With B3LYP-D4/C-PCM, we obtain for the sixth transition state in the aqueous cleavage of the Si-N bond of Si(NH2)3-NH2 (a cluster model of silicon nitride) by H3PO4 (4 further explicit waters, etchant at 1 mol/L, associative path; at this point: Si-N breaks) a Si–N distance to the leaving group of 3.137 Å and a magnitude of the imaginary vibrational frequency of 98 cm^-1.

Calculations on the transition state of the gas-phase ligand exchange Hf(N(CH3)2)3Cp + SiH2Cl2 → Hf(N(CH3)2)2CpCl + SiH2ClN(CH3)2 (singlet path) with ωB97X-D3(BJ) yield a length of the forming Si–N bond of 1.77 Å and a Si–N Mayer bond order (forming bond) of 0.95.